Calculated properties

According to PW6B95-D3(BJ)//ωB97X-D3(BJ), the gas-phase reaction Si(OCH3)3(CH2CH2CH3) + SiH(OSiH3)3 → Si(OCH3)2(CH2CH2CH3)(Si(OSiH3)3) + CH3OH (second reactant: a molecular model of a hydride; surface modeled: silica) (remark: not checked against measurements) has an enthalpy of the singlet transition state relative to the separated reactants at 298 K of 235.3 kJ/mol. According to PBE0-D3(BJ)//ωB97X-D3(BJ), the reactant complex of the gas-phase ligand exchange TiF4 + Al(CH3)2Cl → TiClF3 + Al(CH3)2F (singlet) (remark: not checked against measurements) has an enthalpy at 298 K with respect to the infinitely separated reactants of -47.5 kJ/mol.